## bimolecular gas-phase exchange Mo(CH3)2F4 + Al(CH3)3 → Mo(CH3)3F3 + Al(CH3)2F
CCSD(T)//ωB97X-D3(BJ) results
remark: not checked against measurements
reaction enthalpy ΔHr (298 K): -82.4 kJ/mol

## the gas-phase ligand exchange Ru(CH2CHCH2)2(cod) + Al(CH3)3 → Ru(CH2CHCH2)(CH3)(cod) + Al(CH2CHCH2)(CH3)2, cod: 1,5-cyclooctadiene
r2SCAN-D4//ωB97X-D3(BJ) results
remark: not checked against measurements
reaction enthalpy ΔHr (298 K): 116.7 kJ/mol